First-principles data

| Crystal | System | Method | Length of the defect's H-Hf bond [Å] |
|---|---|---|---|
| rhombohedral LaAlO3 | hafnium–hydrogen complex (Hf_Al–H_i), C1 geometry, q = 0 | PBEsol at r2SCAN's lattice | 1.899 |